Calculated properties

| Compound | Symmetry | Functional | Result |
|---|---|---|---|
| rubidium zinc sulfide Rb6ZnS4 | P6_3mc | DFT-HSE06 | calculated VBM–CBM gap 2.8 eV |
| intermetallic La2Y3Ir2 | C2/m | DFT-r2SCAN | La 5d electron count per atom (filled states) 2.3; centroid of the occupied La 5d PDOS (EF = 0) -1.78 eV; La 4f electron count per atom (filled states) 0.2; centroid of the occupied La 4f PDOS (EF = 0) -1.90 eV; Y 4d electron count per atom (filled states) 1.9; centroid of the occupied Y 4d PDOS (EF = 0) -1.92 eV |
| lithium hexachloroiridate(IV) | Pnnm | r2SCAN shifted to the HSE06 gap | refractive index along the a axis at 589 nm 1.47; b-axis refractive index at 589 nm 1.96; nc(589 nm) 2.07 |
| intermetallic Ti3Rh2Ir | P4/mmm | DFT-r2SCAN | volume-normalised absorption cross-section of a small spherical particle in water over 400–700 nm 9.9 μm²/μm³; volume-normalised absorption cross-section of a small spherical particle in water over 700–1350 nm 5.0 μm²/μm³ |
| lanthanum gallium telluride La5GaTe4 | I4/m | DFT-HSE06 | calculated VBM–CBM gap 0.0 eV |
| TlAlP2O7 | P2_1/c | DFT-r2SCAN | E_above_hull 0.0 meV atom⁻¹; cohesive energy of the solid 5.44 eV atom⁻¹; mass density 4.78 g/cm^3; energy of formation including the spin-orbit interaction -2.486 eV atom⁻¹ |
| calcium tin arsenide Ca4SnAs | P4/mmm | DFT-r2SCAN | dNN(Ca–As) 3.10 Å; dNN(Ca–Sn) 3.18 Å |
| cesium yttrium cadmium chloride CsYCdCl6 | P312 | r2SCAN+rVV10 | E_above_hull 42 meV atom⁻¹; cohesive energy of the solid 3.80 eV atom⁻¹; mass density 2.94 g/cm^3 |
| Cs2Ce2TeS3 | P3m1 | r2SCAN+rVV10 | E_form -2.0 eV atom⁻¹ |
| C4H3KN2O4 | C2/c | r2SCAN+rVV10 | mean Bader effective charge QB of K 0.90 e; mean Bader effective charge QB of C 0.69 e; mean Bader effective charge QB of O -0.96 e; mean Bader effective charge QB of N -0.02 e; mean Bader effective charge QB of H 0.07 e |
| intermetallic MgPdBi | F-43m | DFT-r2SCAN | DOS at EF with SOC 0.34 per eV per atom |
| yttrium scandium antimonide Y5Sc3Sb8 | R-3m | r2SCAN+rVV10 | elastic constant C11 119 GPa; elastic constant C12 35.0 GPa; elastic constant C13 49.0 GPa; elastic constant C33 105 GPa; elastic constant C44 55.5 GPa; elastic constant C14 -19.8 GPa |